Simulation summary

Calculations on As4 Nb5 (space group I4/m, no. 87) with DFT (PBE) yield a cell volume per atom of 18.9 Å³/atom.

With r2SCAN+U, we obtain for Mg1 O3 V1 (space group Cmcm, no. 63) (remark: the magnetic order is undecided) a magnetic moment of 0.00 μB per atom.